Computed values

Tl2SiSe3 (P-1), interstitial H by the study of a defect (r2SCAN+rVV10, against HSE06's band edges) -> defect's formation energy in mid-gap, under the growth that favours it 1.20 eV
HS–Si(O)–O–Si(O)–CN dimers at +0.5% strain by GGA-PBE -> strain and crowding energy 1.61 eV per dimer
CsCl-type RhBe by GGA-PBE -> density 8.65 g/cm³, cohesive energy 5.33 eV/atom, states at Fermi level 0.70 per eV per atom [experiment: density = 9.036 g/cm³ (X-ray density)]
Tl2Cu2SiO4 (C2/c), (100) surface by r2SCAN+rVV10 -> semilocal ionisation energy 4.62 eV, semilocal electron affinity 2.65 eV
orthorhombic ScTe5 (scandium telluride) (Cmcm, #63) by r2SCAN+rVV10 -> exfoliation energy 17.2 meV/Å²
SnSe containing 10^18.3 Na atoms/cm³, grown at 300 °C and anion richness 1 (0 = anion-poor, 1 = anion-rich) by our DFT code (r2SCAN) (remark: an upper limit) -> log10 of the compensating charge per cm³ 12
NV⁻ in (+2, −2, 0)%-strained diamond with a back-site Si impurity and ¹³C and ²⁹Si isotope fractions of 2.4% and 4.7% respectively by VASP (PBE) and PyCCE -> contact coupling a of ¹³C at C1 93.1 MHz, nuclear memories per centre 0.727, Ramsey time T2* 1.27 µs, Hahn-echo time T2 0.417 ms
La3CNF2 (P21/m) by r²SCAN -> magnetic moment 0.0 μB/atom